Simulation summary

Crystal	System	Functional	Remark	Result
fragmentation of surface-bound SiH₃N(CH₃)₂ into N(CH₃)₂ and SiH₃ adsorbates on Si-terminated NbSi₂(10-12) after preadsorption of 16.3 × 10¹⁴ F atoms/cm²	simulation cell of 1.53 nm² in the surface plane	rev-vdW-DF2	this method missed its lab check on clean surfaces' barriers; the surface itself rearranges; it may split as it lands; the layer has a lower arrangement that the search missed; a structure isn't fully relaxed; the layer rearranges into a higher form than its reference, and a lower one may exist; may include a further rebuilding of the surface; the barrier may be too low, as DFT didn't follow the whole path	ETS − EIS, with the adsorbed reactant as initial state 2.34 eV
Ga adatom on free-standing monolayer 2H-WS₂	-	HSE06	depends on the cell's size; not checked against measurements	neutral defect formation energy relative to bulk Ga 1.97 eV
zircon-type HfSiO₄	vanadium on the Hf site, charge 0, spin 1/2, about D2d symmetry, nucleus: Hf with 8 O at 2.11 to 2.27 Å, 3.58 Å from the atom with the most spin, mean of 4 alike	r²SCAN on HSE06 geometries	hardly checked against measurements for such a metal; the isotropic part lacks core polarization	A_iso(¹⁷⁷Hf) 1.11 MHz; ¹⁷⁷Hf dipolar HFC A_dip (A∥ = A_iso + 2A_dip) -0.16 MHz
adsorbate-free (100) surface of Si₀.₅Ge₀.₅ with p(2×2)-ordered tilted dimers	intact adsorbed AlMe2Cl, adsorption density 0.82 nm⁻²	r²SCAN on r²SCAN+rVV10 geometries	one random arrangement of the alloy; at best metastable, as a reacted form is lower	ΔE_vac (adsorbate-covered minus adsorbate-free surface) -0.08 eV
indium zinc oxide (amorphous, 1 In per 5 Zn)	In atom (bonded to 4 O; 3.48 Å from the defect) at an O vacancy (charge 0; the missing O was bonded to 2 In and 2 Zn; nearest metals In at 1.5 Å, Zn at 2.0 Å, In at 2.5 Å, Zn at 2.5 Å and Zn at 3.3 Å)	LAK on r²SCAN geometries	such values missed their lab check, which had only other elements; a learned potential made the glass; includes a lasting rearrangement of the glass	¹¹⁵In quadrupolar coupling constant C_Q -111 MHz
V_O + F near the interface of amorphous Al₂O₃ on beta-Ga₂O₃(-201)	6.0 Å into β-Ga₂O₃ from interface 1	HSE06	one site in one model; not checked against measurements	binding energy (positive if bound) relative to interstitial F 4.5 Å into the β-Ga2O3 (Fermi level at the VBM of β-Ga2O3) 4.36 eV; binding energy (positive if bound) relative to interstitial F 4.5 Å into the β-Ga2O3 (Fermi level at mid-gap of β-Ga2O3) 4.36 eV; binding energy (positive if bound) relative to interstitial F 4.5 Å into the β-Ga2O3 (Fermi level at the CBM of β-Ga2O3) 2.41 eV
vitreous LaAlO₃	one N2 molecule, at one cell's bottleneck, in a ring of 2 Al, 2 La and 4 O atoms, centred 1.54 Å from the nearest atom of the undisturbed glass, closest contact N to O 2.32 Å	rev-vdW-DF2 on r²SCAN+rVV10 geometries	not checked against measurements; a learned potential made the glass; bonds of the glass change; a lower path may be missing	percolation barrier for permeation through the glass, measured from the free gas 3.13 eV; percolation barrier for diffusion through the glass, measured from the deepest site 2.39 eV
O(2×2)/Ru(0001) surface with hcp-site O at 1/4 ML coverage	C atom (in C13H17HfO; bonded to 3 H and C; 1.7 Å above the adsorbate-free surface's top heavy atom) of reacted Hf(MeCp)2Me(OMe) (split into C13H17HfO (on O) and CH3 (on Ru)), adsorption density 0.57 nm⁻²	r²SCAN on r²SCAN+rVV10 geometries	other products may be lower	ground-state QTAIM charge of C -0.05 e; Bader charge on C in the core-hole state, including the charge of the hole -1.13 e; adsorbate's uptake of Bader electrons in response to core ionisation (overstates the charge transfer) 0.39